Within DFT (PBEsol), monoclinic (P21/c) ZrO2 with Al on 3.12% of the cation sites and Ta on 3.12% of the cation sites (stress-free, one quasi-random Zr30AlTaO64 cell) is found to have an orientationally averaged static dielectric constant, clamped cell of 20.8, a lowest eigenvalue of the clamped static dielectric tensor of 17.1, a median principal value of the static relative permittivity tensor, constant strain of 21.7 and a largest principal static relative permittivity ε^S of 23.6.

t-phase HfO2 (P42/nmc) with 6.25% Gd (cation-site basis) and 1.56% compensating O vacancies (O-site basis) (-1% biaxial strain relative to the polar phase's (111) plane, lowest-energy orientation for this phase, one Hf30Gd2O63 SQS cell) was studied in DFT-LDA (remark: the same calculation in r2SCAN+rVV10 missed its lab check; the tetragonal cell is distorted, and is tetragonal only on average), where its orientationally averaged static dielectric constant, clamped cell equals 31.2, its strain-clamped static relative permittivity normal to the film, c axis at about 55° to the normal equals 31.4, its lowest eigenvalue of the clamped static dielectric tensor equals 21.6, its median principal value of the static relative permittivity tensor, constant strain equals 34.0 and its largest principal static relative permittivity ε^S equals 38.0.

anatase-phase TiO2 with 1 Zn substituted for Ti and 2 H inserted interstitially in a cell of 8 formula units (stress-free P1 cell, most stable atomic arrangement found, axes from the ideal anatase lattice (a ≤ b), evaluated for a single domain at 0 K with strain clamped) was studied in r2SCAN+rVV10 with PBEsol's Born charges and ε∞ (remark: this method missed its lab check; the cell is polar, so this may be a frozen ferroelectric's response), where its average total (electronic + ionic) dielectric constant equals 55.2, its static dielectric tensor component ε_aa equals 75.1, its static dielectric constant along b equals 67.2 and its static k value in the c direction equals 23.4.

Ba-alloyed SrTiO3 perovskite with 1 Ba on the Sr sublattice per 4 formula units ((001) film at -3% biaxial strain, space group Cmm2, pseudocubic axes a ≤ b, single domain at 0 K and fixed strain) was studied in DFT (PBEsol) (remark: the same calculation in r2SCAN+rVV10 missed its lab check; for one orientation of the dopants; the cell is polar, so this may be a frozen ferroelectric's response; omits the quantum motion that keeps real SrTiO3 non-polar), where its average total (electronic + ionic) dielectric constant equals 67.0, its total (electronic + ionic) out-of-plane dielectric constant equals 35.9, its static dielectric tensor component ε_aa equals 72.8, its static dielectric constant along b equals 92.4 and its static k value in the c direction equals 35.9.

Sn-doped rutile TiO2 (5 Sn replacing Ti in 8 formula units) (one quasi-random cell, stress-free, space group Imm2, the ideal rutile cell's axes a ≤ b, single domain at 0 K and fixed strain) was studied in DFT (PBEsol) (remark: the same calculation in r2SCAN+rVV10 missed its lab check; undoped rutile TiO2 comes out much too soft), where its average total (electronic + ionic) dielectric constant equals 27.3, its static dielectric tensor component ε_aa equals 28.3, its static dielectric constant along b equals 28.3 and its static k value in the c direction equals 25.3.

Within r2SCAN meta-GGA, monoclinic (P21/c) Hf0.5Zr0.5O2 with Sc on 12.5% of the cation sites and compensating vacancies on 3.12% of the O sites (clamped to the polar phase's (001) plane at +2% biaxial strain, in its own lowest orientation, one quasi-random Hf14Zr14Sc4O62 cell) (remark: not checked against measurements) is found to have an orientationally averaged static dielectric constant, clamped cell of 18.2, an ε_r,⊥ (static, clamped), long axis and twofold axis in the film's plane of 19.9, a mean optical dielectric constant of 4.59, a lowest eigenvalue of the clamped static dielectric tensor of 15.9, a median principal value of the static relative permittivity tensor, constant strain of 18.8 and a largest principal static relative permittivity ε^S of 20.0.

Within r2SCAN meta-GGA, polar orthorhombic (Pca21) ZrO2 with Ta on 12.5% of the cation sites and compensating vacancies on 3.12% of the cation sites (stress-free, one quasi-random Zr27Ta4O64 cell) is found to have an orientationally averaged static dielectric constant, clamped cell of 27.8, an ε_a at fixed strain (static, long axis) of 22.8, a constant-strain static dielectric constant, b-axis component of 29.6 and a low-frequency dielectric constant along [001], the polar axis, at constant strain of 30.9.

Lu-doped monoclinic Hf0.5Zr0.5O2 (P21/c) with Lu on 6.25% of cation sites and charge-compensating vacancies on 1.56% of O sites (+2% biaxial strain relative to the polar phase's (001) plane, lowest-energy orientation for this phase, one Hf15Zr15Lu2O63 SQS cell) was studied in DFT (PBEsol) (remark: not checked against measurements), where its orientationally averaged static dielectric constant, clamped cell equals 19.0, its ε_r,⊥ (static, clamped), long axis and twofold axis in the film's plane equals 21.4, its mean optical dielectric constant equals 5.04, its lowest eigenvalue of the clamped static dielectric tensor equals 16.3, its median principal value of the static relative permittivity tensor, constant strain equals 19.5 and its largest principal static relative permittivity ε^S equals 21.4.

Within DFT (PBEsol), the tetragonal polymorph of Hf0.5Zr0.5O2 (P42/nmc) with 6.25% of its cation sites taken by Lu and 6.25% by Ta (stress-free, Hf14Zr14Lu2Ta2O64 SQS supercell, one configuration) (remark: the same calculation in r2SCAN+rVV10 missed its lab check; linear only in small fields) is found to have an orientationally averaged static dielectric constant, clamped cell of 68.9, a lowest eigenvalue of the clamped static dielectric tensor of 21.1, a median principal value of the static relative permittivity tensor, constant strain of 77.2 and a largest principal static relative permittivity ε^S of 108.3.

Within r2SCAN+rVV10, t-phase HfO2 (P42/nmc) with 12.5% Sc (cation-site basis) and 3.12% compensating O vacancies (O-site basis) (stress-free, Hf28Sc4O62 SQS supercell, one configuration) (remark: this method missed its lab check; the tetragonal cell is distorted, and is tetragonal only on average) is found to have an orientationally averaged static dielectric constant, clamped cell of 31.5, a lowest eigenvalue of the clamped static dielectric tensor of 20.1, a median principal value of the static relative permittivity tensor, constant strain of 31.9 and a largest principal static relative permittivity ε^S of 42.7.

monoclinic (P21/c) ZrO2 with La on 6.25% of the cation sites, Ce on 3.12% of the cation sites and compensating vacancies on 1.56% of the O sites (stress-free, one quasi-random Zr29La2CeO63 cell) was studied in DFT-LDA, where its orientationally averaged static dielectric constant, clamped cell equals 20.8, its lowest eigenvalue of the clamped static dielectric tensor equals 17.5, its median principal value of the static relative permittivity tensor, constant strain equals 21.8 and its largest principal static relative permittivity ε^S equals 23.2.

Within r2SCAN+rVV10, the tetragonal polymorph of ZrO2 (P42/nmc) with 3.12% of its cation sites taken by Y and 3.12% by Nb (stress-free, Zr30YNbO64 SQS supercell, one configuration) (remark: this method missed its lab check) is found to have an orientationally averaged static dielectric constant, clamped cell of 48.0, a lowest eigenvalue of the clamped static dielectric tensor of 18.9, a median principal value of the static relative permittivity tensor, constant strain of 60.6 and a largest principal static relative permittivity ε^S of 64.7.

monoclinic (P21/c) HfO2 with Nd on 6.25% of the cation sites and compensating vacancies on 1.56% of the O sites (clamped to the polar phase's (001) plane at -2% biaxial strain, in its own lowest orientation, one quasi-random Hf30Nd2O63 cell) was studied in DFT (PBEsol) (remark: not checked against measurements), where its orientationally averaged static dielectric constant, clamped cell equals 17.8, its static ε^S_33 in the film frame, long axis along the normal and twofold axis in the plane equals 15.5, its mean optical dielectric constant equals 4.98, its lowest eigenvalue of the clamped static dielectric tensor equals 15.2, its median principal value of the static relative permittivity tensor, constant strain equals 18.6 and its largest principal static relative permittivity ε^S equals 19.8.

polar o-phase ZrO2 (Pca2_1) doped with Al on 6.25% of cation sites, with 1.56% of the O sites vacant for charge compensation and a further 3.12% vacant uncompensated (stress-free, Zr30Al2O61 SQS supercell, one configuration) was studied in r2SCAN+rVV10 (remark: not checked against measurements), where its orientationally averaged static dielectric constant, clamped cell equals 25.9, its mean optical dielectric constant equals 5.41, its ε_a at fixed strain (static, long axis) equals 21.2, its constant-strain static dielectric constant, b-axis component equals 27.3 and its low-frequency dielectric constant along [001], the polar axis, at constant strain equals 29.2.

t-HfO2 (P42/nmc) (in-plane cell vectors of the polar phase's (001) plane scaled by -3% biaxial strain, own orientation of lowest energy) was studied in r2SCAN+rVV10 (remark: this method missed its lab check), where its orientationally averaged static dielectric constant, clamped cell equals 52.1, its static ε_r normal to the film (constant strain, C_4 axis along the film normal) equals 16.3, its lowest eigenvalue of the clamped static dielectric tensor equals 16.3, its median principal value of the static relative permittivity tensor, constant strain equals 60.0 and its largest principal static relative permittivity ε^S equals 79.9.

Within DFT (PBEsol), the tetragonal polymorph of ZrO2 (P42/nmc) with 3.12% of its cation sites taken by Mg and 6.25% by Ta (stress-free, Zr29Ta2MgO64 SQS supercell, one configuration) (remark: the same calculation in r2SCAN+rVV10 missed its lab check; functionals disagree widely) is found to have an orientationally averaged static dielectric constant, clamped cell of 66.0, a lowest eigenvalue of the clamped static dielectric tensor of 20.3, a median principal value of the static relative permittivity tensor, constant strain of 76.8 and a largest principal static relative permittivity ε^S of 101.0.

Within DFT (PBEsol), CaTiO3 crystallized in a perovskite lattice ((001) film clamped to the lattice of SrRuO3, space group Pmn21, pseudocubic axes a ≤ b, single domain at 0 K and fixed strain) (remark: the same calculation in r2SCAN+rVV10 missed its lab check; the cell is polar, so this may be a frozen ferroelectric's response; r2SCAN+rVV10 overestimates undoped CaTiO3's permittivity) is found to have an average total (electronic + ionic) dielectric constant of 55.5, a total (electronic + ionic) out-of-plane dielectric constant of 67.8, a static dielectric tensor component ε_aa of 49.4, a static dielectric constant along b of 49.4 and a static k value in the c direction of 67.8.

Within DFT (PBEsol), Sc-doped polar orthorhombic ZrO2 (Pca2₁) with Sc on 6.25% of cation sites and charge-compensating vacancies on 1.56% of O sites ((001) layer biaxially strained by +1%, one Zr30Sc2O63 quasirandom cell, no configurational averaging) (remark: not checked against measurements) is found to have an orientationally averaged static dielectric constant, clamped cell of 27.3, an ε_zz^S (static, z along the film normal) of 28.8, a mean optical dielectric constant of 5.45, an ε_a at fixed strain (static, long axis) of 23.1, a constant-strain static dielectric constant, b-axis component of 29.9 and a low-frequency dielectric constant along [001], the polar axis, at constant strain of 28.8.

Within r2SCAN+rVV10 with PBEsol's Born charges and ε∞, rutile-structured TiO2 with 2 aluminum substituted for titanium and 1 missing oxygen atom per 24 formula units (lowest arrangement found, stress-free, space group Amm2, the ideal rutile cell's axes a ≤ b, single domain at 0 K and fixed strain) (remark: this method missed its lab check; functionals disagree over twofold along one direction; functionals disagree on whether it's polar; the cell is polar, so this may be a frozen ferroelectric's response; undoped rutile TiO2 comes out much too soft) is found to have an average total (electronic + ionic) dielectric constant of 219, a static dielectric tensor component ε_aa of 128, a static dielectric constant along b of 128 and a static k value in the c direction of 399.

Within DFT (PBEsol), the polar Pca2₁ phase of HfO2 with 12.5 cat.% Al and 12.5 cat.% Nb (stress-free, Hf24Al4Nb4O64 SQS supercell, one configuration) is found to have an orientationally averaged static dielectric constant, clamped cell of 25.5, an ε_a at fixed strain (static, long axis) of 20.0, a constant-strain static dielectric constant, b-axis component of 28.2 and a low-frequency dielectric constant along [001], the polar axis, at constant strain of 28.3.

Within r2SCAN+rVV10 with PBEsol's Born charges and ε∞, a rutile TiO2/SnO2 (100) superlattice (3 and 1 cation planes in turn, stress-free, space group P2, the ideal rutile cell's axes, single domain at 0 K and fixed strain) (remark: this method missed its lab check; functionals disagree on whether it's polar; the cell is polar, so this may be a frozen ferroelectric's response; undoped rutile TiO2 comes out much too soft) is found to have an average total (electronic + ionic) dielectric constant of 228, a zero-frequency relative permittivity along the layer normal of 40.5, a static dielectric tensor component ε_aa of 40.5, a static dielectric constant along b of 64.1 and a static k value in the c direction of 580.

anatase TiO2 co-doped with 1 Bi and 1 Ta on Ti sites per 8 formula units (stress-free P1 cell, most stable atomic arrangement found, axes from the ideal anatase lattice (a ≤ b), evaluated for a single domain at 0 K with strain clamped) was studied in DFT (PBEsol) (remark: the same calculation in r2SCAN+rVV10 missed its lab check; the cell is polar, so this may be a frozen ferroelectric's response), where its average total (electronic + ionic) dielectric constant equals 44.6, its static dielectric tensor component ε_aa equals 55.5, its static dielectric constant along b equals 49.6 and its static k value in the c direction equals 28.9.

monoclinic HfO2 (P21/c) alloyed with Gd and Nb at 3.12% and 3.12% of the metal sites, respectively (stress-free, Hf30GdNbO64 SQS supercell, one configuration) was studied in DFT (PBEsol), where its orientationally averaged static dielectric constant, clamped cell equals 18.8, its lowest eigenvalue of the clamped static dielectric tensor equals 15.3, its median principal value of the static relative permittivity tensor, constant strain equals 19.5 and its largest principal static relative permittivity ε^S equals 21.6.

monoclinic (P21/c) Hf0.5Zr0.5O2 with Y on 6.25% of the cation sites, Ti on 3.12% of the cation sites and compensating vacancies on 1.56% of the O sites (stress-free, one quasi-random Zr15Hf14Y2TiO63 cell) was studied in DFT-LDA, where its orientationally averaged static dielectric constant, clamped cell equals 18.5, its lowest eigenvalue of the clamped static dielectric tensor equals 15.7, its median principal value of the static relative permittivity tensor, constant strain equals 18.9 and its largest principal static relative permittivity ε^S equals 20.8.